PBEsol gives the cubic Mn₁₂Ti₁₂N₅ (1 1 1) surface in F4̄3m a surface energy per unit area of 2.5 J m-2.
r2SCAN+rVV10 gives the tetragonal NiSr₂N₂ (1 1 0) surface in I4/mmm a surface energy per unit area of 0.8 J m-2.